Computed values

[PBE] WC-type NbN (P-6m2): E_form = -1.17 eV per atom [observed: NbN (phase not stated): formation enthalpy = -56.2 kcal/mol, or -1.22 eV/atom (298 K)]
[r2SCAN] β-MnNi, (110) biaxial strain, ε = +2.4% (remark: not the ground state): theoretical energy band gap = 0.00 eV [observed: unstrained MnNi (L1_0, P4/mmm): band gap = 0 eV (a metal, no gap)]